Compound	Symmetry	Method	Mean electron effective mass [m_e]
K2CdThS4	P2/m	HSE06	0.70
Mg2Zn4S2Te3Se	C2	PBEsol	0.13
Mg4HgSeTe4	I-4	PBEsol	0.15
SrPb3O4	Pm	rVV10	0.30
CaAs2N4	Cc	r2SCAN+D4	0.39
CaInAsO	P63mc	LDA	0.11
Ba2OPo	P4/nmm	r2SCAN+D4	0.36
Cs2PbMnBr6	P-3m1	r2SCAN	1.22